DFT results

crystal	case	method	remark	Hill bulk modulus [GPa]	Hill shear modulus [GPa]
polar o-ZrO2 co-doped with cation-site Sc (6.25%) and anion-site H (3.12%)	fully relaxed Zr30Sc2O62H2 supercell, one special quasi-random structure	r2SCAN+rVV10	not checked against measurements	208	106
polar orthorhombic (Pca21) HfO2 with Ca on 3.12% of the cation sites and Ta on 6.25% of the cation sites	stress-free, one quasi-random Hf29Ta2CaO64 cell	PBEsol	not checked against measurements	215	111
HfO2 (polar orthorhombic, No. 29) doped with Sr and Mo on 6.25% and 6.25% of the cation sites respectively	fully relaxed Hf28Sr2Mo2O64 supercell, one special quasi-random structure	LDA	not checked against measurements; uncertain, as one strain is very soft	214	105
polar orthorhombic (Pca21) Hf0.25Zr0.75O2 with Al on 12.5% of the cation sites and compensating vacancies on 3.12% of the O sites	stress-free, one quasi-random Zr21Hf7Al4O62 cell	r2SCAN+rVV10	not checked against measurements; a more distorted form of the stress-free polar phase is lower	163	78
Si/Sn co-substituted HfO2 (monoclinic, P21/c) with cation fractions of 6.25% and 6.25%, respectively	fully relaxed Hf28Si2Sn2O64 supercell, one special quasi-random structure	r2SCAN+rVV10	not checked against measurements	209	89
N,Cl-codoped polar orthorhombic ZrO2 (Pca2_1) with N on 1.56% and Cl on 1.56% of the anion sites	no external stress, supercell composition Zr32O62NCl	PBEsol	not checked against measurements	202	100